{"compound": "Rb3Sb2OCl10", "space_group": "I4/mmm", "system": "121Sb Mössbauer spectrum", "method": "r2SCAN+rVV10", "Sb isomer shift relative to InSb [mm/s]": 0.64, "nuclear quadrupole coupling constant of antimony [mm/s]": 2.05, "V_zz(Sb) [×10²¹ V/m²]": -4.67, "asymmetry parameter η of the Sb EFG tensor": 0.00}
{"compound": "monoclinic CsRb3Hg2Pb2", "space_group": "Pm", "method": "DFT-r2SCAN", "electron mass 8° off the [10−1] direction [m0]": 0.39, "electron mass 10° off the [101] direction [m0]": 0.81, "electron effective mass along b [m0]": 0.82}